Simulation summary

* Cl⁺ fragment ion production via e⁻ + SnCl(OH)₂ → Sn(OH)₂ + Cl⁺ + 2e⁻ in the gas phase: ωB97M-V//ωB97X-D3(BJ) (remark: not checked against measurements) Eth (thermochemical, 0 K) 14.80 eV
* isolated Zn⁰–Ru⁰ atom pair, lowest electronic state found, relative to the separate atoms: scalar-relativistic CCSD(T) (remark: not checked against measurements) V(r = 2.2 Å) -0.122 eV, V(r = 2.4 Å) -0.471 eV
* amorphous InGaZnO4 of low density (4.75 g/cm³), In atom (bonded to 5 O; to 6 O without the defect; 3.15 Å from the defect) at interstitial H (charge -1; as H on metal; nearest metals Zn at 1.7 Å, In at 1.8 Å, Zn at 2.9 Å, In at 3.2 Å and Ga at 3.3 Å): LAK on r²SCAN geometries (remark: such values missed their lab check, which had only other elements; a learned potential made the glass; usually not the lowest form at this charge) C_Q (e²qQ/h) of ¹¹⁵In -259 MHz
* (0001)-oriented β-Si₃N₄ with surface concentrations of 6.0 × 10¹⁴ OH/cm² and 6.0 × 10¹⁴ NH/cm², Si atom (in C3H9Si; bonded to 3 C, and to O of the surface) of the adsorbed product of the step O-H* + SiMe3(NMe2) → O-SiMe3* + HNMe2, coverage 0.67 per nm²: r²SCAN ΔSCF on r²SCAN+rVV10 geometries (remark: its lab check passed, but had no case like this; the surface is metastable, as it has a lower form; the product may have lower forms) Si 2p3/2 binding energy (referenced to the vacuum level of the adsorbate-free surface, calibrated to one measured line) 106.50 eV, binding energy offset of the silicon 2p3/2 photoemission peak from the substrate's own peak -0.59 eV, initial-state Si 2p3/2 chemical shift referenced to the substrate signal -1.22 eV, Si 2p3/2 core-level shift from the substrate line (final-state part only) 0.63 eV
* nickel monoaluminide (NiAl) in Pm3̄m, cubic, in shear on (123) along [11-1], other stresses relaxed: DFT (r2SCAN) minimum phonon frequency over q-points commensurate with a small supercell at a shear strain of 24.5% (excluding acoustic modes at Γ, imaginary given as negative) 1.17 THz
* alpha-quartz SiO2 in P3221, C on Si's site, charge +1, spin 1/2, about C1 symmetry, nucleus: O with 1 Si at 1.66 Å, with the most spin: hybrid DFT (HSE06) oxygen-17 hyperfine interaction tensor eigenvalue closest to zero 95.3 MHz, ¹⁷O HFC principal value Aii (second largest in magnitude) 96.8 MHz, principal component of A(¹⁷O) with the largest absolute value -309 MHz, core-polarization contribution to the ¹⁷O isotropic hyperfine coupling constant 113 MHz
* aqueous cleavage of the Si-O bond of Si(C2H5)(OH)2-OSiH3 (a cluster model of a low-k film or a silane's monolayer) by water (helped by H3PO4), 3 further explicit waters, etchant at 1 mol/L, associative path: LC-ωPBE-D3(BJ)/SMD//B3LYP-D4 (remark: this method missed its lab check; the change with temperature is unreliable) log10 of the Eyring rate constant per bond (s⁻¹) at 80 °C and 1 M etchant -3.4, log10 of the Eyring rate constant per bond (s⁻¹) at 160 °C and 1 M etchant -2.6
* bixbyite indium oxide, Oᵢ defect, net spin 1 μB at charge +1 and 0 μB at charge 0: hybrid DFT (HSE06) (remark: the host also self-traps holes; from an extrapolated curve; such barriers missed their lab check, and real ones can be far lower) classical hole trapping barrier from configuration-coordinate potential energy curves, defect charge 0 before capture 0.01 eV, Marcus barrier for hole capture in charge state 0 0.02 eV
* beta-ZrF₄ (100), reaction Zr* + 4 F* + 2 Zn(C2H5)2(g) → Zr vacancy + ZrF2(C2H5)2(g) + 2 ZnF(C2H5)(g) at a top Zr atom (originally bonded to 6 F), 1.54 nm² cell: r²SCAN+rVV10 (remark: this method missed its lab check on which materials etch) net reaction energy per atom removed 5.78 eV
* Ta(NMe2)5 adsorbed on fluorinated monoclinic HfO2(001), with 7.6 bridging F per nm², coverage 0.95 per nm², intact: r²SCAN+rVV10 (remark: one of several forms of this termination; the surface is metastable, as it has a lower form) surface deformation energy 1.02 eV, molecular deformation energy on adsorption 1.86 eV, interaction energy of adsorbate and substrate frozen in their adsorbed geometries -4.17 eV, E_ads,nl (nonlocal dispersion part of the adsorption energy) -1.13 eV
* SiMe3(OMe) adsorbed on Si(100)-(2×1), with one H on each dimer atom, coverage 0.85 per nm², intact: HSE06-D3//r²SCAN+rVV10 (remark: not checked against measurements) adsorbate binding energy Eb (more negative = stronger binding) -0.45 eV
* clean W(110), reaction Ru(EtCp)(NC4H4) → Ru(EtCp)* + NC4H4* (Ru(EtCp)(NC4H4) = (ethylcyclopentadienyl)(pyrrolyl)ruthenium), 1.13 nm² cell: RPBE//r²SCAN+rVV10 (remark: r2SCAN+rVV10 missed its lab check on barriers; a higher saddle may lie on the way) ETS relative to the separated reactants -1.57 eV
* an isolated pair of neutral Na and Cu atoms, lowest electronic state found, relative to the separate atoms: scalar-relativistic Hartree-Fock (remark: not checked against measurements) V(r = 0.15 Å) 10724.2 eV, V(r = 0.2 Å) 6120.2 eV, V(r = 0.25 Å) 3893.6 eV, V(r = 0.3 Å) 2577.9 eV, V(r = 0.35 Å) 1729.8 eV, V(r = 0.4 Å) 1197.2 eV
* F adatom on free-standing monolayer SnS (puckered): r²SCAN+rVV10 + SOC (remark: one charge is never the lowest in HSE06 (negative U); such values missed their lab check) (1+/0) thermodynamic transition level above the valence band edge 0.78 eV, (1+/0) thermodynamic transition level below the conduction band edge 1.01 eV, vacuum-referenced (+1/0) charge transition level -4.18 eV, (0/1−) thermodynamic transition level above the valence band edge 0.55 eV, (0/1−) thermodynamic transition level below the conduction band edge 1.24 eV, vacuum-referenced (0/-1) charge transition level -4.41 eV
* initially bare amorphous Al2O3, after adsorbing 9.9 HCl per nm², removal of one surface atom as AlCl3(g), 1.11 nm² cell: rev-vdW-DF2//r²SCAN+rVV10 (remark: not checked against measurements; a rebuilt layer, which a real surface needn't reach; an upper bound; one patch of a glass that a learned potential made) ΔE_removal at the most favorable site found, with any ligands drawn from the surface 1.88 eV
* 2H-molybdenum ditelluride, In_Mo defect: r²SCAN+rVV10 with HSE06 band edges (remark: a further charge may be stable; this method missed its lab check) highest stable charge state 1 e
* gas-phase electron-impact dissociative ionization e + BCl₃(PH₃) → BCl₂(PH₃)⁺ + Cl + 2e: ωB97M-V//ωB97X-D3(BJ) (remark: not checked against measurements) Eth (thermochemical, 0 K) 10.58 eV
* H2S adsorbed on hydroxylated β-Ga2O3(010), with 5.8 terminal OH and 5.8 bridging OH per nm², coverage 0.73 per nm², intact: r²SCAN+rVV10 length of the shortest adsorbate-to-surface S-Ga bond 2.69 angstrom, shortest hydrogen bond donated by the adsorbate's S-H group, H···O distance 1.87 angstrom, largest change in S-H bond length on adsorption 0.030 angstrom
* bare AlN(10-10), ordered monolayer of the thiol C18H38S (R-SH → RS* + H*, R = octadecyl, H* on a surface anion), 4.32 molecules per nm², 2 per cell: rev-vdW-DF2 (remark: this kind of calculation missed its lab check; such changes were mostly too negative) vacuum level shift ΔE_vac on coating, excluding band bending -0.50 eV
* dissociative attachment of a free electron to Zr(O)H₂ (gas phase, products Zr(O)H⁻ and H): r²SCAN-D4//ωB97X-D3(BJ) (remark: not checked against measurements) Eth (thermochemical, 0 K) 1.70 eV
* gas-phase dissociative ionization e⁻ + Al(OiPr)2 → Al(OiPr) + OiPr⁺ (rearranged) + 2 e⁻: ωB97M-V//ωB97X-D3(BJ) (remark: not checked against measurements; unsure, as CCSD(T) disagrees) Eth (thermochemical, 0 K) 8.14 eV
* a-In-Zn-O (cation ratio In:Zn = 1:3), Zn atom (bonded to 4 O; 2.68 Å from the defect) (the lower in shift of 2 such) at interstitial H (charge +1; as a hydroxyl; nearest metals Zn at 2.5 Å, Zn at 2.5 Å, Zn at 2.5 Å, Zn at 2.6 Å and Zn at 2.7 Å): DFT (r2SCAN) (remark: not checked against measurements; a learned potential made the glass; without the cell's charged background, about 0.2 eV higher per unit of positive charge; with the core hole its sign may differ) ΔEB(Zn 1s, initial state) with respect to the pristine-film Zn average -0.17 eV, Zn 1s binding energy shift in the initial-state approximation, relative to the same atom without the defect -0.15 eV
* single Sr impurity in OSG (SiCOH) with a CH3/Si ratio of 1, charge 0, mean over cells' lowest sites: r²SCAN+rVV10 on r²SCAN geometries (remark: not checked against measurements; the glass is a bond-switching model) solution energy relative to bulk Sr -0.18 eV, insertion energy relative to an isolated Sr atom -2.16 eV
* gas-phase dissociative electron attachment e⁻ + AlMe2(O2CH) → AlMe(O2CH) + CH3⁻: r²SCAN-D4//ωB97X-D3(BJ) (remark: not checked against measurements) Eth (thermochemical, 0 K) 3.55 eV
* an isolated pair of neutral Mo and Bi atoms, lowest electronic state found, head-on collision, by centre-of-mass energy: scalar-relativistic Hartree-Fock (remark: not checked against measurements; lacks spin-orbit coupling, which matters here) r_min(E = 3 eV) 2.204 angstrom, r_min(E = 10 eV) 1.916 angstrom, r_min(E = 30 eV) 1.620 angstrom, r_min(E = 100 eV) 1.292 angstrom
* the aqueous cleavage of the Si-O bond of Si(OSi(OH)3)F2-OSi(OH)3 (a cluster model of SiO2) by OH⁻, 3 further explicit waters, etchant at 1 mol/L, associative path: ωB97M-V/C-PCM//B3LYP-D4 (remark: this method missed its lab check) Gibbs free energy of association of the separated reactants into the reactant complex at 25 °C -51.5 kJ mol⁻¹, Gibbs free energy of the first transition state (Si-O bond formation and H transfer) relative to the separated reactants at 25 °C -30.9 kJ mol⁻¹, G_rel of the intermediate (adduct, 25 °C, separated reactants as reference) -68.2 kJ mol⁻¹, ΔG(isolated reactants → transition state 2) for cleavage of the Si–O bond at 25 °C -20.6 kJ mol⁻¹, relative free energy of the product complex (PC) at 25 °C, with the sum of the isolated reactants set to zero -44.2 kJ mol⁻¹
* Se-site B in free-standing 1T-PtSe₂ single layer: rev-vdW-DF2 (remark: depends on the cell's size; not checked against measurements) formation energy when neutral (from α-B and solid Se) 2.14 eV
* 2H-molybdenum diselenide, Ge_Mo defect: DD-RSH-CAM (0/1−) thermodynamic transition level above the valence band edge 0.43 eV, (0/1−) thermodynamic transition level below the conduction band edge 0.95 eV, (1−/2−) thermodynamic transition level above the valence band edge 0.95 eV, (1−/2−) thermodynamic transition level below the conduction band edge 0.44 eV
* Ru(CO)₅ on the (0001) surface of ruthenium precovered with 10.1 hydrogen atoms per nm², 1.59 nm² cell: rev-vdW-DF2 (remark: a ligand is bound by another atom than usual; an adsorbed state may be short-lived; it may split as it lands; the search may have missed a lower arrangement of the layer) nearest-neighbor distance from adsorbate Ru to surface Ru 2.62 angstrom, d(C_ads–Ru_surf), shortest 2.03 angstrom, d(O_ads–Ru_surf), shortest 2.21 angstrom, intra-adsorbate Ru–O bond length 2.32 angstrom, maximum C-O bond length within the adsorbate 1.25 angstrom, maximum Ru-C bond length within the adsorbate 2.30 angstrom
* an extra Ru atom in amorphous Cu50Ta50, relaxed from the largest voids, mean over sites: DFT (r2SCAN) (remark: not checked against measurements; a learned potential made the glass; other atoms move most in some hops) E_sol at the TS of the minimum-barrier hop (vs. bulk Ru) 1.16 eV
* wurtzite GaN in P63mc, Al on Ga's site next to interstitial N, charge +1, spin 1, about Cs symmetry, nucleus: Ga with 4 N at 1.90 to 1.96 Å, 1.96 Å from the atom with the most spin, mean of 2 alike: hybrid DFT (HSE06) (remark: the isotropic part lacks core polarization) isotropic hf interaction constant a of ⁶⁹Ga 40.2 MHz, ⁶⁹Ga anisotropic hyperfine parameter b (A∥ = a + 2b) 10.9 MHz
* gaseous TeF3⁺, cation of: tellurium trifluoride: ωB97M-V//ωB97X-D3(BJ) ground-state multiplicity 1